Calculated properties

monoclinic PtSi2O4 (P21/c, #14)
functional: rev-vdW-DF2
electron band mass: 0.68 m₀

monoclinic BaEu2Cu6Al3 (C2/m, #12), +3.6% biaxial strain in the (010) plane
functional: PBEsol+SOC
computed VBM–CBM gap: 0.00 eV

CsTaCl3 (P63/mmc)
functional: DFT-HSE06
remark: doubtful: the k-mesh, or the interpolation on it, may be too coarse
average DOS within approximately ±0.2 eV of the Fermi level: 0.088 states/eV per atom

tetragonal Ba2FeNi3P8 (P-4m2, #115)
functional: SevenNet-l3i5 (machine-learned potential)
elastic stiffness constant C44: 41.09 GPa
Hill-averaged Poisson ratio: 0.325
v_L (polycrystal): 5.291 km s⁻¹
transverse sound velocity v_t of the polycrystalline aggregate: 2.692 km s⁻¹
Debye temperature from elastic constants: 345.0 K

monoclinic ordered Bi2S0.5Te2.5 (Cm, #8)
functional: r2SCAN+D3(BJ)
d_min(Te–first shell): 3.040 Å
distance from tellurium to the furthest atom in its first coordination sphere: 3.309 Å

tetragonal RuRh2In3 (I4/mmm, #139), +2.25% biaxial strain in the (001) plane
functional: DFT-r2SCAN
cell volume per atom: 16.9 A^3/atom

Mn4AuSn5 (P4/mmm)
functional: DFT-PBEsol
spin polarization around the Fermi energy: -29.73 %
max. atomic spin moment m_s: 2.815 μB

orthorhombic Al2Te3 (dialuminum tritelluride) (Imm2, #44)
functional: AM05
remark: doubtful
electron band mass: 0.29 m₀